formula & symmetry & theory & share of the crystal's semilocal gap that the face keeps [%] \\
\hline
BeSi$_{4}$O$_{9}$ & C2 & derived from a search for surface states (r2SCAN) & 98 \\